Computed values

At the r2SCAN level, Na<sub>2</sub>Ag<sub>4</sub>S<sub>3</sub> (No. 12) shows a mean interatomic distance between sodium and its 13 nearest neighbouring atoms of 3.272 Å.